First-principles data

PBE0-D3(BJ) run on gas-phase reaction LaCl3 + NH3 → LaCl2(NH2) + HCl (remark: not checked against measurements) finished: reaction enthalpy at 298 K = 118.7 kJ/mol, reaction entropy at 298 K and 1 bar = 4 J/(mol K)
RPBE ΔSCF on r2SCAN+rVV10 geometries run on clean Ir(111), Cl atom (in AlCl2; bonded to Al, and to Ir of the surface) of the adsorbed product of the step AlCl3 → AlCl2* + Cl*, surface coverage 0.98 nm⁻² (remark: its lab check passed, but had no case like this; the product may have lower forms) finished: core-level Cl 2p3/2 binding energy (from the Fermi level, calibrated to one measured line) = 198.49 eV
HSE06-D3(BJ)//r2SCAN+rVV10 run on (101) surface of α-cristobalite SiO2 with 4.9 single Si-OH groups per nm², reaction OH* + aniline → NHPh* + H2O, A = 1.63 nm² per cell (remark: not checked against measurements) finished: reaction energy (from the separated reactants to the adsorbed products) = -0.09 eV, reaction energy (from the separated reactants to the separated products) = 0.51 eV, reaction energy (from the separated reactants to the separated products, with the surface annealed) = 0.05 eV, desorption energy of the gaseous product = 0.60 eV
r2SCAN+rVV10 run on one Rh atom on free-standing pristine monolayer 1H-MoSe2, at the transition state for passing through finished: distance from the sheet's mid-plane = 0.41 Å, Bader charge of Rh = -0.07 e, Hirshfeld moment of Rh = 0.25 μB, net spin moment = 1 μB, shortest Rh-Se distance = 2.37 Å, shortest Rh-Mo distance = 2.39 Å
rev-vdW-DF2 run on Hhfac adsorbed on Rh(111), Hhfac: hexafluoroacetylacetone (enol) finished: shortest bond from adsorbate O to surface Rh = 2.07 Å, shortest bond from adsorbate C to surface Rh = 2.11 Å, longest O-C bond length within the adsorbate = 1.40 Å, longest C-C bond length within the adsorbate = 1.53 Å, longest C-F bond length within the adsorbate = 1.36 Å
HSE06 ΔSCF on r2SCAN geometries run on 2H-aluminium nitride, pair made of a carbon-on-nitrogen substitution and an oxygen-on-nitrogen substitution, charge 0, atom: C with 4 Al at 1.88 to 1.90 Å, part of the defect (remark: such values missed their lab check) finished: core-level C 1s binding-energy shift (relative to C on N's site at charge -1) = 0.64 eV
r2SCAN run on elemental silicon-I, pair made of a substitutional gallium atom and interstitial carbon, ground-state structure at each charge state q finished: lowest principal value of the elastic dipole (positive if it expands the crystal) (charge 0) = -4.1 eV, middle principal value of the elastic dipole (positive if it expands the crystal) (charge 0) = 8.5 eV, highest principal value of the elastic dipole (positive if it expands the crystal) (charge 0) = 15.3 eV
HSE06 run on interstitial H near the interface of HfO2/SiO2 on Si(110), 2.7 Å into the amorphous SiO2 from interface 3, the second interface of SiO2 with HfO2, bonded to 1 O at charge +1, bonded to 2 Hf at charge -1 (remark: one site in one model; one charge is only metastable; its depth differs with its charge; this method missed its lab check; includes rebonding) finished: mass-weighted displacement ΔQ between the charge states (+1/0) = 8.5 amu^½ Å
r2SCAN on r2SCAN+rVV10 geometries run on clean monoclinic ZrO2(-111) surface, surface Zr atom (bonded to 6 O, and to I of the adsorbate; 1.3 Å below the adsorbate-free surface's top heavy atom; one of 3 alike) beside reacted SiH2I2 (split into H2ISi (on O and Zr) and I (on Zr)), surface coverage 0.75 nm⁻² (remark: other products may be lower) finished: Bader charge of Zr (ground state) = 2.59 e, Bader charge of Zr (with the core hole, counting its charge) = 2.58 e, range of the initial-state Zr 3d5/2 shifts over the like atoms (highest less lowest) = 0.35 eV
DD-RSH-CAM run on monoclinic hafnium zirconate [#4], sodium-on-zirconium substitution, alloy with an ordered atomic arrangement finished: transition level above valence band (0/-1) = 1.80 eV, transition level below conduction band (0/-1) = 4.94 eV, transition level above valence band (-1/-3) = 2.22 eV, transition level below conduction band (-1/-3) = 4.52 eV
PBE0-D3(BJ) run on gaseous WCl2(NH2)4 finished: shortest W-Cl distance (centre to ligand) = 2.358 Å, longest W-Cl distance (centre to ligand) = 2.405 Å, shortest W-N distance (centre to ligand) = 1.935 Å, longest W-N distance (centre to ligand) = 1.976 Å, intrinsic atomic orbital charge on the central W = 1.65 e, Bader charge on the central W = 2.79 e
r2SCAN run on interstitial H in amorphous In-Ga-Zn oxide (In:Ga:Zn = 5:1:6), charge -1, with H bonded to In at 1.83 Å, and 2.46 Å from the nearest O (remark: a learned potential made the glass; this method's wavenumbers just missed their lab check) finished: highest harmonic wavenumber of H = 1398 cm-1, Bader charge of H = -0.44 e
TASK run on orthorhombic magnesium aluminum silicide (MgAlSi) [#62] (remark: not checked against measurements) finished: ballistic conductance per area (across the (001) plane) = 0.540 ×10¹⁵ S/m², ballistic conductance per area (across the (100) plane) = 0.240 ×10¹⁵ S/m², ballistic conductance per area (across the (010) plane) = 0.632 ×10¹⁵ S/m², ballistic conductance per area (across the (110) plane) = 0.551 ×10¹⁵ S/m², ballistic conductance per area (across the (101) plane) = 0.381 ×10¹⁵ S/m², ballistic conductance per area (across the (011) plane) = 0.591 ×10¹⁵ S/m²
PBEsol on HSE06 geometries run on zinc-blende gallium monoarsenide, pair made of an oxygen-on-arsenic substitution and a vacant gallium site, charge 0, spin 1, about Cs symmetry, nucleus: As with 4 Ga at 2.45 to 2.48 Å, 4.13 Å from the atom with the most spin, mean of 2 alike finished: quadrupole coupling eQVzz/h of ⁷⁵As = 10.9 MHz, net spin on the atom (in its Voronoi cell) = 0.036 electrons
r2SCAN on HSE06 geometries run on rutile (titanium(IV) oxide), pair made of a vacant oxygen site and a vacant titanium site, charge -1, spin 1/2, about C1 symmetry, nucleus: O with 3 Ti at 1.93 to 2.00 Å, 2.65 Å from the atom with the most spin (remark: this charge is never the stable one) finished: quadrupole coupling eQVzz/h of ¹⁷O = 1.73 MHz, net spin on the atom (in its Voronoi cell) = 0.024 electrons
ωB97M-V//ωB97X-D3(BJ) run on electron-impact fragmentation of SeO(OH)2 gas into the cation Se(OH)2⁺ and the atomic anion O⁻ (remark: not checked against measurements) finished: thermochemical threshold energy at 0 K = 11.31 eV
r2SCAN + Boltzmann transport with a constant relaxation time run on tetragonal PtPb3Bi intermetallic [#136], r²SCAN geometry (remark: this method missed its lab check on Hall coefficients for a constant mean free path; without dispersion, so weakly bound layers or chains may lie too far apart; the mean Hall coefficient's sign depends on the scattering that is assumed) finished: ordinary weak-field Hall coefficient at 295 K (negative if electron-like) (field along a) = -1.22 ×10⁻¹⁰ m³/C, ordinary weak-field Hall coefficient at 295 K (negative if electron-like) (field along c) = -2.59 ×10⁻¹⁰ m³/C, ordinary weak-field Hall coefficient at 295 K (negative if electron-like) (averaged over directions) = -1.67 ×10⁻¹⁰ m³/C
ωB97X-D3(BJ) run on gaseous Mg(allyl), name: (allyl)magnesium finished: zero-point energy = 1.864 eV
transition-state theory on rev-vdW-DF2//r2SCAN+rVV10 (no better than guessing on published processes) run on bare Mo(110) as against amorphous TiO2 with 4.1 × 10¹⁴ OH/cm², initial uptake of MoCl5 after the inhibitor pyridine (100 Pa; a layer with a one-molecule gap in each cell wherever it stays), precursor pressure of 10 Pa (remark: this method missed its lab check on sticking probabilities; first steps on ideal surfaces, not a film's selectivity; one patch of a glass that a learned potential made; this approach missed its lab check on selectivity; uptake on Mo(110) may be too high) finished: log10 of the uptake rate on Mo(110) over that on TiO2 (250 °C) = 0.3
r2SCAN run on single H substituting for one O in amorphous In–Ga oxide of composition In:Ga = 1:2, q = -1, d(H–Ga) = 1.68 Å, 1.80 Å, d_min(H···O) = 2.34 Å (remark: a learned potential made the glass; this method's wavenumbers just missed their lab check) finished: highest harmonic wavenumber of H = 1605 cm-1, Bader charge of H = -0.54 e
LAK on r2SCAN geometries run on amorphous In-Ga-Zn oxide (In:Ga:Zn = 3:2:1), O atom (bonded to 2 In and 1 Zn; 2.62 Å from the defect) at interstitial H (charge -1; as H on metal; nearest metals In at 1.9 Å, In at 1.9 Å, Zn at 2.7 Å, In at 3.2 Å and In at 3.3 Å) (remark: such values missed their lab check; a learned potential made the glass; usually not the lowest form at this charge) finished: quadrupole coupling C_Q of ¹⁷O = 2.97 MHz
r2SCAN+rVV10//rev-vdW-DF2 run on an adlayer of hfac on Ru(0001), 1.59 nm² cell, hfac: hexafluoroacetylacetonate (remark: not checked against measurements; a forced packing, past saturation) finished: mean formation energy per adsorbate (3.8 per nm², against H2O(g), CH4(g), HF(g) and H2(g)) = 9.50 eV, mean formation energy per adsorbate (4.4 per nm², against H2O(g), CH4(g), HF(g) and H2(g)) = 10.12 eV
ωB97X-D3(BJ) run on Ga(CH3)3 + AlH3 → GaH(CH3)2 + AlH2(CH3) (gas-phase ligand exchange) finished: reaction entropy at 298 K and 1 bar = 24.0 J/(mol K), zero-point contribution to the reaction enthalpy = 1.5 kJ/mol
ωB97M-V/SMD//B3LYP-D4 run on HF2⁻-induced Si–C bond scission in Si(OH)F2–CH3 (low-k OSG cluster model) in aqueous solution, extra explicit waters: 3, etchant: 1 M, mechanism: associative (remark: this method missed its lab check) finished: Gibbs energy of the third intermediate relative to the separated reactants (adduct, 25 °C) = 15.0 kJ/mol, Gibbs energy of the fourth transition state relative to the separated reactants (Si-C breaks and H transfer, 25 °C) = 122.2 kJ/mol, Gibbs energy of the product complex relative to the separated reactants (25 °C) = -104.8 kJ/mol
ωB97M-V//ωB97X-D3(BJ) run on electron-impact cracking of InF2 gas to InF⁺ + F + 2e⁻ (remark: not checked against measurements) finished: thermochemical threshold energy at 0 K = 12.56 eV
LAK on r2SCAN geometries run on InGaZnO4:Sb (R3m, 25% substitution on the Zn site, [Sb] = 3.1×10²¹ cm⁻³), Ga and Zn on separate crystal planes, periodically arranged neutral dopants, cell fixed to the undoped r2SCAN one, site point group m, spin-orbit interaction omitted (remark: not checked against measurements; its carriers are neither clearly free nor bound) finished: band velocity relative to the undoped band's (corrected for the array's band folding, conduction band, at the level that one electron per dopant would reach) = 0.82, spectral weight kept by the unfolded band (conduction band, at the level that one electron per dopant would reach) = 63 %, share of the band on Sb (conduction band, at the level that one electron per dopant would reach) = 13 %, share of the band on the replaced atom before doping (conduction band, at the level that one electron per dopant would reach) = 2.0 %
r2SCAN+rVV10 run on hydrogenated a-Si containing 10 atomic percent hydrogen (represented by H12Si108), reaction Si-H + HF → Si-F + H2 of one molecule with one Si-H bond, at one 1.5 Å bond picked as typical, with the attacked Si bonded to H at 1.50, Si at 2.35, Si at 2.36 and Si at 2.36 Å, and the leaving H to 1 Si, before the molecule comes (remark: a learned potential made the glass) finished: Bader charge of the attacked Si = 0.68 e, Bader charge of the leaving H = -0.63 e
r2SCAN+rVV10//rev-vdW-DF2 run on overlayer of N atoms on the mixed Mo/Si termination of tetragonal MoSi2(110), in-plane cell area 1.25 nm² (remark: not checked against measurements) finished: mean formation energy per adsorbate (0.8 per nm², against N2(g)) = -1.59 eV, mean formation energy per adsorbate (2.4 per nm², against N2(g)) = -1.44 eV
r2SCAN+rVV10//rev-vdW-DF2 run on CH2 adsorbed on Ru/Si-terminated CsCl-type RuSi(110) (remark: the same calculation in rev-vdW-DF2 missed its lab check) finished: formation energy (against CH4(g) and H2(g)) = 1.29 eV
r2SCAN on r2SCAN+rVV10 geometries run on clean monoclinic HfO2(001) surface, surface Hf atom (bonded to 5 O, and to 2 O of the adsorbate; 0.9 Å below the adsorbate-free surface's top heavy atom; one of 2 alike) beside reacted O3 (split into O2 (on Hf) and O (on Hf and O)), surface coverage 0.95 nm⁻² (remark: the surface is metastable, as it has a lower form; other products may be lower) finished: Bader charge of Hf (ground state) = 2.64 e, Bader charge of Hf (with the core hole, counting its charge) = 2.77 e, range of the initial-state Hf 4f7/2 shifts over the like atoms (highest less lowest) = 0.08 eV
r2SCAN run on non-crystalline In-Zn oxide of metal composition In:Zn = 2:1, O atom (bonded to 2 In and 2 Zn at 1.97 to 2.30 Å), quenched, defect-free, sample ID 1 (remark: such values missed their lab check; a learned potential made the glass) finished: quadrupole coupling C_Q of ¹⁷O = 3.43 MHz, field-gradient asymmetry η = 0.32
ωB97M-V without VV10//ωB97X-D3(BJ) run on gaseous GaMe2(acac), name: (acetylacetonato)dimethylgallium (remark: not checked against measurements) finished: mean static electronic polarizability = 18.4 Å³